Computed values

[r²SCAN+U] Ca2MnO4 (I41/acd, #142): volume per atom = 11.5 Å^3/atom